Relaxed structures from a DFT study of an In vacancy near the interface of Al2O3 on In-terminated InP(001)

They can include metastable forms and reference structures, such as a clean host or a free molecule. Learned potentials proposed many of the starting structures, and made any amorphous part.

A periodic cell (Al116H4In111O196P96, charge -3), relaxed in HSE06:
523
Lattice="11.8136 11.8136 0 -11.8136 11.8136 0 0.3338 0.4991 31.6408" pbc="T T T"
In -5.386 5.713 0.017
In -5.382 17.524 0.021
O -3.946 10.817 0.106
O 7.861 10.815 0.098
In -11.309 11.943 0.083
In 0.51 11.944 0.086
In -2.836 3.066 0.153
In 2.746 3.323 0.245
In -0.324 6.311 0.175
In -2.834 14.879 0.157
In 2.746 15.137 0.237
In -0.325 18.13 0.17
In -5.742 11.843 0.441
In 6.069 11.842 0.434
In -2.897 9.221 0.906
In 8.913 9.223 0.899
In -8.882 9.097 0.989
In 2.936 9.094 0.988
P 4.517 4.748 1.571
P 4.517 16.559 1.566
P -1.527 4.651 1.699
P -4.396 13.586 1.706
P 7.416 13.585 1.701
P -1.526 16.469 1.696
P 1.538 1.713 1.823
P 1.363 7.42 1.844
P -4.497 7.478 1.776
P 7.317 7.481 1.775
P 1.544 13.527 1.822
P 1.359 19.236 1.843
P -1.179 10.765 1.865
P 10.628 10.768 1.86
P -7.268 10.634 2.046
P 4.549 10.633 2.043
In 0.006 3.198 3.199
In 3.059 6.076 3.233
In -2.846 12.116 3.216
In 8.967 12.12 3.217
In 0.009 15.014 3.19
In -5.914 15.081 3.159
In 5.902 15.081 3.157
In 3.06 17.89 3.224
In -2.964 6.089 3.268
In 0.045 9.108 3.328
In -2.964 17.908 3.264
In 0.041 20.928 3.322
In -5.838 8.987 3.374
In 5.979 8.989 3.375
In -8.843 12.145 3.393
In 2.975 12.142 3.391
P -4.43 4.635 4.743
P 1.541 4.624 4.691
P -1.45 7.58 4.72
P -4.314 10.568 4.684
P 7.5 10.57 4.687
P -7.281 13.593 4.745
P -1.441 13.59 4.745
P 4.538 13.589 4.745
P 1.543 16.438 4.684
P -4.431 16.457 4.739
P -1.456 19.402 4.716
P -1.447 1.775 4.752
P -7.394 7.583 4.781
P 4.424 7.587 4.783
P -10.269 10.563 4.792
P 1.554 10.559 4.793
In 0.03 0.256 6.215
In 2.999 3.189 6.235
In -5.87 6.123 6.238
In 0.069 6.12 6.19
In 5.943 6.126 6.242
In -2.89 9.085 6.212
In 8.927 9.096 6.217
In -5.819 12.038 6.178
In 6.003 12.042 6.188
In 0.032 12.066 6.202
In -2.928 15.019 6.232
In 3.005 15.004 6.223
In 0.073 17.944 6.169
In -2.927 3.204 6.25
In -8.816 9.098 6.275
In 3.003 9.095 6.285
P 1.522 1.71 7.688
P -1.417 4.671 7.683
P 4.468 4.662 7.703
P -4.383 7.62 7.672
P 1.518 7.598 7.697
P 7.43 7.629 7.677
P -7.309 10.587 7.674
P -1.421 10.57 7.672
P 4.514 10.585 7.684
P 10.383 10.577 7.686
P -4.376 13.514 7.685
P 1.531 13.519 7.679
P 7.44 13.507 7.705
P -1.417 16.495 7.664
P 4.468 16.467 7.702
P 1.503 19.42 7.691
In 0.047 3.185 9.199
In 2.984 6.115 9.198
In -2.893 6.153 9.171
In -5.858 9.094 9.162
In 0.031 9.078 9.17
In 5.963 9.098 9.188
In -8.81 12.042 9.173
In -2.897 12.036 9.163
In 3.013 12.044 9.171
In 8.939 12.059 9.209
In -5.862 14.992 9.169
In 0.049 15.007 9.152
In 5.967 15.001 9.182
In -2.885 17.976 9.154
In 2.994 17.95 9.165
In 0.039 20.918 9.178
P -4.361 4.663 10.625
P -1.408 7.599 10.647
P 4.494 7.592 10.632
P -4.375 10.562 10.62
P 1.515 10.566 10.618
P 7.444 10.565 10.647
P -7.338 13.531 10.624
P -1.413 13.522 10.619
P 4.48 13.526 10.639
P -4.361 16.491 10.605
P 1.505 16.493 10.634
P 4.483 19.407 10.618
P 1.492 22.405 10.633
P -1.416 1.713 10.672
P 1.509 4.672 10.656
P -1.428 19.434 10.655
In 2.967 20.884 12.046
In 2.916 3.106 12.14
In -5.819 6.146 12.118
In 5.984 6.126 12.135
In 2.945 9.023 12.081
In -2.921 9.056 12.097
In 0.045 12.038 12.127
In -5.846 12.06 12.086
In 6.007 12.088 12.127
In -2.889 15.015 12.084
In 2.994 15.018 12.095
In 0.122 0.32 12.227
In -2.799 3.306 12.181
In -0.036 6.048 12.22
In 8.918 9.103 12.152
In 0.048 17.962 12.153
P 4.457 10.535 13.449
P 4.492 4.618 13.527
P -7.353 10.533 13.46
P -4.356 13.561 13.546
P -4.325 7.568 13.612
P 1.513 7.591 13.611
P 7.476 7.585 13.637
P -1.471 10.563 13.553
P 10.352 10.591 13.611
P 1.502 13.575 13.575
P 7.493 13.575 13.557
P -1.421 16.452 13.615
P 4.492 16.461 13.565
P 1.516 19.457 13.613
P 1.388 1.909 13.719
P -1.248 4.484 13.756
In -8.862 12.093 14.796
In -5.831 9.145 14.932
In 3.032 12.033 14.909
In 2.981 6.008 15.043
In 5.945 9.157 14.973
In -2.909 12.075 15.039
In -5.9 14.959 15.048
In 3.016 17.933 15.023
In -2.733 6.047 15.068
In -0.112 8.984 15.053
In 8.971 12.168 15.144
In 5.992 14.996 15.056
In -0.031 20.903 15.101
In 0.018 14.987 15.153
In -2.867 17.889 15.154
P 1.373 10.712 16.327
P 1.521 4.428 16.356
P 4.533 7.586 16.435
P -4.541 10.739 16.447
P 7.245 10.766 16.438
P -7.148 13.188 16.399
P 4.638 13.286 16.426
P 4.606 19.387 16.431
P 1.404 22.589 16.378
P -1.339 1.816 16.517
P -1.408 13.428 16.631
P -4.398 16.374 16.61
P 7.49 16.389 16.584
P 1.557 16.503 16.563
P -1.302 7.455 16.676
P -1.325 19.278 16.702
In 2.942 20.933 17.39
In -2.996 9.062 17.468
In 2.869 9.106 17.491
In 8.782 9.116 17.499
In -8.779 14.629 17.562
In 3.027 14.728 17.627
In -5.454 6.384 17.907
In 6.287 6.436 17.896
In 0.155 0.558 18.098
In 8.866 14.698 18.094
In -2.992 14.762 18.118
In 0.348 12.192 18.157
O 1.488 19.744 18.347
In 1.493 5.768 18.379
O 1.49 7.801 18.399
In -5.77 12.124 18.41
In 6.006 12.122 18.435
In 0.449 17.976 18.413
O -4.531 8.075 18.565
O 7.281 8.075 18.573
O 1.505 2.003 18.81
O 1.484 13.823 18.764
O -4.065 13.198 19.137
O 7.703 13.15 19.146
O -7.453 15.099 19.151
O 4.39 15.095 19.153
O -9.111 10.095 19.291
O 2.561 10.058 19.341
O -3.208 10.182 19.339
H -2.246 15.807 19.278
H -2.415 3.92 19.373
O 8.597 10.184 19.35
O 3.285 5.937 19.716
O 3.332 17.766 19.667
Al 1.312 20.809 19.716
O -6.188 10.215 19.799
O 5.568 10.179 19.798
O 4.277 12.438 19.769
O -7.484 12.458 19.756
Al 1.167 8.706 19.852
Al -4.692 9.255 19.872
Al 7.094 9.26 19.883
O 0.65 16.392 19.879
O -5.834 17.649 19.926
O 6.028 17.618 19.937
O 0.739 4.593 19.975
Al 4.564 4.77 19.993
O -0.483 9.31 20.017
Al 4.56 16.609 19.977
O -0.394 21.138 19.996
O -0.326 11.765 20.067
O 11.497 11.767 20.067
Al 1.085 14.719 20.213
Al 1.118 2.888 20.263
Al -1.759 10.628 20.297
Al 10.076 10.624 20.294
Al -7.842 10.81 20.3
Al 3.893 10.774 20.293
O -0.137 18.734 20.614
Al -7.466 14.006 20.728
Al 4.335 14.015 20.725
O 0.132 7.116 20.845
Al -3.883 13.214 20.942
Al 7.918 13.215 20.933
O -0.421 2.45 21.024
O -0.424 14.257 21.019
O 2.364 8.335 21.144
O -5.594 13.978 21.124
O 6.207 13.98 21.126
Al 3.038 18.595 21.126
O 2.221 20.116 21.091
Al 3.07 6.783 21.229
O 2.548 14.727 21.217
O 2.584 2.891 21.266
O 9.485 12.249 21.321
O -2.315 12.264 21.328
Al 0.433 5.539 21.41
O -4.685 8.209 21.367
O 7.134 8.203 21.363
Al 0.396 17.287 21.365
Al -5.657 6.69 21.497
Al 6.18 6.684 21.509
Al -0.869 20.136 21.484
Al -0.882 8.393 21.583
O -7.085 15.819 21.588
O 4.708 15.818 21.575
O -2.263 21.344 21.601
O -2.296 9.612 21.673
Al -0.467 12.568 21.75
Al 11.341 12.565 21.732
O -3.315 14.857 21.696
O 8.492 14.852 21.713
O -8.671 10.633 21.973
O 3.161 10.665 22.009
Al -1.59 3.252 22.12
O -4.537 11.946 22.139
O 7.265 11.957 22.147
Al -1.588 15.045 22.131
Al -5.141 15.461 22.119
Al 6.661 15.473 22.107
O 2.058 17.44 22.121
O 4.497 18.706 22.122
O 2.112 5.617 22.195
O 4.54 6.862 22.161
O -7.565 12.958 22.344
O -0.941 4.908 22.358
O 4.234 13.015 22.353
O -0.935 16.683 22.383
O -10.623 12.7 22.545
O -4.909 17.231 22.53
O 6.878 17.244 22.535
Al 3.045 4.036 22.613
O -2.003 7.41 22.646
Al 2.163 9.273 22.642
O 1.196 12.703 22.553
Al 3.026 15.871 22.568
O -1.986 19.186 22.629
Al 2.121 21.054 22.605
Al -3.412 8.58 22.684
Al 8.44 8.557 22.659
O 0.342 9.129 22.698
O 0.305 20.85 22.68
Al -5.891 12.867 22.8
Al 5.913 12.893 22.793
Al -2.882 11.485 22.986
Al 8.916 11.517 22.99
Al -9 12.123 22.98
Al 2.825 12.155 22.988
O -0.994 11.483 23.223
O 10.812 11.467 23.192
O -0.894 2.356 23.487
O -0.887 14.151 23.487
Al -1.613 6.019 23.627
O -5.351 14.471 23.569
O 6.457 14.489 23.567
Al -1.608 17.814 23.628
O 1.576 3.699 23.782
O 2.87 8.092 23.803
O 8.501 9.973 23.84
O 1.572 15.524 23.761
O 2.846 19.901 23.772
Al 0.953 2.028 23.936
O 4.12 4.718 23.893
O -3.335 9.98 23.883
Al 0.963 13.85 23.944
O 4.098 16.553 23.859
Al 3.777 18.364 23.942
Al 3.78 6.533 23.99
O -4.262 7.702 24.034
O 7.566 7.698 24.014
Al -0.041 10.268 24.008
Al -0.084 22.029 23.959
Al -4.627 6.005 24.225
O -3.029 12.899 24.154
O 8.782 12.909 24.161
Al -4.62 17.816 24.23
O 1.743 22.127 24.227
O 1.782 10.333 24.281
O -2.927 5.198 24.444
O -9.067 13.015 24.539
O 2.741 13.041 24.544
O -2.923 17.002 24.45
O -0.146 6.347 24.591
O -5.71 12.236 24.588
O 6.097 12.251 24.584
O -0.147 18.156 24.594
Al -4.525 13.53 24.784
Al 7.279 13.547 24.78
Al 1.134 5.086 24.862
O 5.271 6.83 24.878
Al 1.137 16.902 24.855
O 5.253 18.642 24.866
Al -1.582 13.451 25.101
Al 10.228 13.47 25.105
Al 2.354 20.767 25.232
Al -3.687 8.954 25.299
Al 2.374 8.957 25.262
Al 8.137 8.958 25.273
O 0.199 1.423 25.413
O 2.567 5.934 25.39
O -0.842 9.575 25.419
O 0.204 13.225 25.415
Al -6.811 16.357 25.402
Al 4.981 16.394 25.38
O -5.074 16.572 25.413
O 6.728 16.583 25.41
O 2.567 17.752 25.381
O -0.858 21.38 25.404
O -5.499 9.567 25.607
O 6.322 9.572 25.592
O -2.405 7.6 25.762
O -2.412 19.407 25.758
Al -3.36 4.138 25.903
Al -0.488 7.766 25.87
Al -3.35 15.94 25.905
Al -0.497 19.572 25.862
O -1.666 3.329 26.006
Al -6.45 8.157 26.049
O -1.66 15.13 26.003
Al 5.378 8.162 26.053
Al -5.769 11.249 26.064
Al 6.044 11.256 26.054
Al -8.164 13.202 26.052
Al 3.651 13.221 26.052
O -7.245 14.771 26.145
O 4.557 14.798 26.128
O -4.037 14.303 26.231
O 7.771 14.313 26.229
O 1.212 8.303 26.388
O 3.7 8.738 26.381
O 0.994 16.096 26.447
O 1.201 20.121 26.372
O 3.684 20.558 26.352
O 0.991 4.286 26.456
O -2.122 12.282 26.507
O 9.69 12.29 26.505
O 4.538 11.835 26.744
O -7.275 11.825 26.753
O -3.257 9.727 26.901
O 8.556 9.73 26.882
Al -1.579 10.523 26.885
Al 10.234 10.525 26.871
Al 0.715 0.977 26.991
O 4.463 5.319 27.018
Al 0.72 12.791 26.997
O 4.459 17.149 27.014
Al 2.579 5.082 27.138
Al 2.577 16.904 27.129
O -0.753 6.542 27.204
Al -2.516 6.653 27.239
Al -0.436 15.404 27.246
O -0.757 18.353 27.2
Al -2.521 18.461 27.236
O 0.214 22.992 27.239
Al -0.44 3.592 27.25
O -5.292 7.462 27.254
O 6.524 7.46 27.26
O 0.219 11.18 27.253
O -9.458 13.246 27.304
O 2.358 13.256 27.306
O -3.216 5.065 27.441
O -4.912 12.088 27.422
O 6.902 12.091 27.415
O -3.211 16.87 27.444
Al -3.426 13.112 27.594
Al 8.386 13.118 27.59
Al 2.562 19.901 27.735
Al 2.57 8.079 27.756
Al -7.043 15.456 27.899
Al 4.771 15.468 27.882
O -0.299 1.997 28.051
O 1.899 6.42 28.113
O -0.298 13.81 28.053
O 1.896 18.242 28.103
Al 7.64 8.869 28.243
Al 5.519 6.327 28.274
Al -4.177 8.867 28.255
Al 5.515 18.146 28.268
O 3.03 3.789 28.363
O -1.021 9.432 28.424
O 3.032 15.613 28.359
O -1.025 21.246 28.412
Al -6.457 12.179 28.539
Al 5.357 12.188 28.529
O 4.121 19.37 28.536
Al 0.245 6.135 28.56
O 4.123 7.54 28.558
O 6.079 9.682 28.643
O -6.964 13.893 28.644
O 4.851 13.903 28.624
O -5.694 16.442 28.649
O 6.117 16.449 28.643
Al 0.244 17.951 28.555
O -2.995 7.481 28.663
O -5.735 9.686 28.652
O 8.511 14.51 28.746
O -2.995 19.296 28.657
O -0.166 4.433 28.827
Al 0.388 10.372 28.779
O -3.3 14.503 28.75
O -0.162 16.248 28.822
O 1.972 21.344 28.845
Al 0.383 22.186 28.767
O 1.979 9.529 28.857
Al -8.784 13.734 28.935
Al 3.034 13.747 28.933
Al -3.967 16.078 28.914
Al 7.842 16.084 28.91
O -2.625 12.149 29.058
O 9.184 12.156 29.055
O -8.152 11.944 29.332
O 3.665 11.954 29.329
Al -1.163 13.038 29.426
Al 10.649 13.038 29.422
Al -6.667 8.554 29.569
Al 5.156 8.551 29.572
Al -1.82 8.408 29.675
O 8.468 9.559 29.74
Al -1.821 20.224 29.667
O -0.354 7.112 29.816
O -3.346 9.555 29.753
O -0.354 18.928 29.811
O -5.742 7.084 29.945
O 6.085 7.083 29.948
O -0.036 11.712 29.913
O -0.038 23.523 29.904
Al -8.815 10.503 29.962
Al 3.011 10.51 29.963
Al -3.799 11.214 29.988
Al 8.01 11.216 29.98
O -5.393 12.041 30.03
O 6.417 12.046 30.022
O 1.71 2.145 30.142
O 1.713 13.965 30.14
Al 0.552 3.493 30.18
Al 0.551 15.309 30.178
O -3.726 4.835 30.625
O -3.723 16.644 30.628
O -0.931 2.496 30.723
O -7.673 9.37 30.708
O 4.154 9.378 30.709
O -0.929 14.312 30.723
H 4.247 14.855 30.849
H -7.565 14.861 30.855
O 1.269 4.732 31.204
O 1.268 16.549 31.203
O -1.456 8.447 31.426
O -9.713 10.84 31.426
O 2.111 10.846 31.427
O -1.459 20.263 31.419
